Simulation summary

Compound	Symmetry	System	Functional	Remark	Result
cubic Pt7Al	Fm-3m, No. 225	-	GFN1-xTB (tight binding)	-	volume 16 Å³/atom
cubic Co7Ag	Fm-3m, No. 225	-	PBEsol+DMFT	-	largest lasting moment of a d shell in the paramagnet 1.079 μB; largest instantaneous moment of a d shell 1.706 μB; mass enhancement of the quasiparticles 3.176
monoclinic WMnSe4	C2/m, No. 12	-	SOGGA	-	density of states within about 0.2 eV of the Fermi level 0.634 states/eV per atom; spin polarisation near the Fermi level 0.46 %; largest spin moment on one atom 2.589 μB
hexagonal Li3PdGa2Al3	P-62m, No. 189	-	HSE06	doubtful	density of states within about 0.2 eV of the Fermi level 0.247 states/eV per atom
CuCdAlTe3	Cm	-	r2SCAN	-	shear modulus (Hill average) 21.23 GPa; Young's modulus (Hill average) 55.69 GPa; Poisson's ratio (Hill average) 0.312; longitudinal speed of sound in a polycrystal 3.779 km/s; transverse speed of sound in a polycrystal 1.976 km/s
triclinic V2FePtNi4Pd4	P1, No. 1	-	PBEsol	-	density 11.00 g/cm³; mean distance to the nearest neighbour 2.541 Å; lattice constant a 5.245 Å; lattice constant b 5.269 Å; lattice constant c 6.373 Å; mean distance from the V site to its 12 nearest neighbours 2.625 Å
cubic TlMnF3	Pm-3m, No. 221	-	PBEsol	-	volume 15 Å³/atom
tetragonal Ba4AsTe2Br	I4/mmm, No. 139	-	PET-OMAD-S+D3(BJ) (machine-learned potential)	without LO-TO splitting	highest zone-center phonon 144 cm-1
MgAl2ZrO6	P-3m1	-	SevenNet-0 (machine-learned potential)	-	elastic constant C44 92.40 GPa; Poisson's ratio (Hill average) 0.329; longitudinal speed of sound in a polycrystal 7.968 km/s; transverse speed of sound in a polycrystal 4.021 km/s; elastic Debye temperature 606.2 K
trigonal Fe3Co2	P-3m1, No. 164	-4.5% biaxial strain in the (0001) plane, other dimensions held	PBEsol	-	magnetic moment 2.2 μB/atom
orthorhombic NiPtSi2	Pmc2_1, No. 26	on the lattice of IrPtSi2	r2SCAN	-	mean distance to the nearest neighbour 2.369 Å; mean distance from the Ni site to its 10 nearest neighbours 2.604 Å
RbIBr2	R-3m	-1.2% uniaxial strain along [0001]	HSE06	-	electron effective mass 0.80 m_e